Calculated properties

When an O atom (neighbours Zn at 1.91 Å (which has 3 O), Zn at 1.96 Å (4 O), Zn at 1.98 Å (4 O), Zn at 2.02 Å (4 O); 2.9 Å from the defect) at an O vacancy (charge +2; the missing O was bonded to 1 In, 1 Ga and 1 Zn; nearest metals In at 2.2 Å, Zn at 2.3 Å, Ga at 2.8 Å, Zn at 3.1 Å and Zn at 3.4 Å) in amorphous In-Ga-Zn-O (In:Ga:Zn = 1:1:4) is calculated with r²SCAN (remark: such values missed their lab check; a learned potential made the glass; the sign means little, as η is near 1), the quadrupole coupling C_Q of ¹⁷O is 1.15 MHz and the field-gradient asymmetry η is 0.98.

We ran HSE06 on r²SCAN geometries on an O atom (bonded to 1 In and 3 Zn; 3.44 Å from the defect) at an O vacancy (charge 0; the missing O was bonded to 2 Ga and 1 Zn; nearest metals Zn at 1.4 Å, Ga at 1.7 Å, Ga at 2.8 Å, Ga at 3.6 Å and In at 3.7 Å) in a-InGaZnO4 (low density, 5.24 g/cc) (remark: such values missed their lab check; a learned potential made the glass) and found that its quadrupole coupling C_Q of ¹⁷O is 1.81 MHz.

When an O atom (neighbours Zn at 1.83 Å (which has 3 O), Ga at 1.85 Å (4 O), Zn at 1.95 Å (5 O); 3.5 Å from the defect) at an O vacancy holding one H (charge +1; as H on metal; the missing O was bonded to 1 Ga and 2 Zn; nearest metals Ga at 1.8 Å, Zn at 2.0 Å, Zn at 2.5 Å, Zn at 3.5 Å and Zn at 3.7 Å) in amorphous In-Ga-Zn-O (In:Ga:Zn = 1:1:2) is calculated with HSE06 on r²SCAN geometries (remark: such values missed their lab check; a learned potential made the glass), the quadrupole coupling C_Q of ¹⁷O is 4.70 MHz and the field-gradient asymmetry η is 0.60.

When an O atom (bonded to 2 In and 1 Zn; 2.84 Å from the defect) at interstitial H (charge -1; as H on metal; nearest metals Zn at 1.7 Å, In at 1.8 Å, In at 3.1 Å, Zn at 3.1 Å and In at 3.3 Å) in amorphous indium-zinc oxide (1:1 In:Zn) is calculated with HSE06 on r²SCAN geometries (remark: such values missed their lab check; a learned potential made the glass; usually not the lowest form at this charge; includes a lasting rearrangement of the glass), the quadrupole coupling C_Q of ¹⁷O is 5.86 MHz.

When an O atom (bonded to 1 In, 1 Ga and 1 Zn at 1.91 to 2.26 Å) in amorphous In-Ga-Zn-O (In:Ga:Zn = 3:1:2) (sample 5, generated by quenching, no defect introduced) is calculated with r²SCAN (remark: such values missed their lab check; a learned potential made the glass), the quadrupole coupling C_Q of ¹⁷O is 3.46 MHz and the field-gradient asymmetry η is 0.60.

When an O atom (bonded to 1 Ga and 3 Zn; 3.92 Å from the defect) at interstitial H (charge -1; as H on metal; nearest metals Zn at 1.6 Å, Ga at 2.6 Å, Zn at 2.6 Å, Zn at 3.0 Å and Ga at 3.1 Å) in amorphous gallium-zinc oxide (1:1 Ga:Zn) is calculated with r²SCAN (remark: such values missed their lab check; a learned potential made the glass; usually not the lowest form at this charge), the quadrupole coupling C_Q of ¹⁷O is 4.01 MHz and the field-gradient asymmetry η is 0.80.

We ran LAK on r²SCAN geometries on an O atom (bonded to 1 In, 1 Ga and 1 Zn; to 2 In, 1 Ga and 1 Zn without the defect; 2.62 Å from the defect) at interstitial H (charge -1; as H on metal; nearest metals Zn at 1.8 Å, In at 1.8 Å, In at 2.8 Å, Ga at 2.9 Å and In at 3.0 Å) in amorphous In-Ga-Zn oxide (In:Ga:Zn = 4:1:1) (remark: such values missed their lab check; a learned potential made the glass; usually not the lowest form at this charge) and found that its quadrupole coupling C_Q of ¹⁷O is -3.16 MHz.

When an O atom (bonded to 1 In, 1 Ga and 2 Zn; 3.04 Å from the defect) at an O vacancy (charge 0; the missing O was bonded to 1 In, 2 Ga and 1 Zn; nearest metals Ga at 1.5 Å, In at 1.9 Å, Zn at 2.0 Å, Ga at 2.4 Å and In at 3.2 Å) in amorphous In-Ga-Zn-O (In:Ga:Zn = 2:1:3) is calculated with r²SCAN (remark: such values missed their lab check; a learned potential made the glass), the quadrupole coupling C_Q of ¹⁷O is -1.44 MHz and the field-gradient asymmetry η is 0.82.

We ran LAK on r²SCAN geometries on an O atom (bonded to 1 In and 2 Ga; 2.89 Å from the defect) at an O vacancy holding two H (charge +2; as one H on metal and a hydroxyl; the missing O was bonded to 3 In and 1 Zn; nearest metals Zn at 1.8 Å, In at 2.1 Å, In at 2.4 Å, In at 2.4 Å and Ga at 3.8 Å) in amorphous In-Ga-Zn-O (In:Ga:Zn = 2:1:1) (remark: such values missed their lab check; a learned potential made the glass) and found that its quadrupole coupling C_Q of ¹⁷O is 4.25 MHz.

When an O atom (bonded to 1 In and 2 Ga at 1.83 to 2.17 Å) in amorphous In-Ga-Zn-O (In:Ga:Zn = 2:2:1) (sample 6, generated by quenching, no defect introduced) is calculated with r²SCAN with semicore states (remark: such values missed their lab check; a learned potential made the glass), the quadrupole coupling C_Q of ¹⁷O is 4.82 MHz.

We ran r²SCAN on an O atom (bonded to 1 Ga and 2 Zn; 3.93 Å from the defect) at an O vacancy holding one H (charge -1; as H on metal; the missing O was bonded to 1 Ga and 2 Zn; nearest metals Ga at 1.5 Å, Zn at 1.7 Å, Zn at 1.8 Å, Zn at 2.7 Å and Ga at 3.3 Å) in amorphous In-Ga-Zn-O (In:Ga:Zn = 1:3:6) (remark: such values missed their lab check; a learned potential made the glass; metals trap two of the electrons, and in HSE06 such forms are almost never as stable as charge +1) and found that its quadrupole coupling C_Q of ¹⁷O is 5.59 MHz and its field-gradient asymmetry η is 0.49.

When an O atom (bonded to 1 In and 2 Ga at 1.88 to 2.11 Å) in amorphous In-Ga-Zn-O (In:Ga:Zn = 1:2:1) (sample 2, generated by quenching, no defect introduced) is calculated with HSE06 on r²SCAN geometries (remark: such values missed their lab check; a learned potential made the glass), the quadrupole coupling C_Q of ¹⁷O is 4.45 MHz.